When AgSbS (C2/m) (at 6 GPa) is calculated with HSEsol, the volume is 20.7 Å³/atom.
We ran BLYP on Rb4KAgTe2H2 (I4/mmm) and found that its transverse speed of sound in a polycrystal is 1.567 km/s and its elastic Debye temperature is 158.1 K.